Task: estimate the optB88-vdW//rev-vdW-DF2 result for the bond-breaking step IrCl3* → IrCl2* + Cl* on boron-precovered iridium (111), 21.3 B nm⁻² (simulation cell of 1.03 nm² in the surface plane) (remark: the same calculation in rev-vdW-DF2 missed its lab check on clean surfaces' barriers; the barrier may be too high, as the path starts above the reactants' lowest state; the saddle has no imaginary mode on a rigid slab; the surface itself rearranges; the search may have missed a lower arrangement of the layer).
Answer: apparent activation energy relative to the gas-phase reactant -5.12 eV

Q: What does rev-vdW-DF2 give for HCOOH* → HCO* + OH* on the Rh(211) surface with 1.7 (EtCp) nm⁻² preadsorbed (simulation cell of 1.78 nm² in the surface plane) (remark: this method missed its lab check on clean surfaces' barriers; any barrier to entering the layer is left out)?
A: The apparent activation energy relative to the gas-phase reactant is -0.41 eV.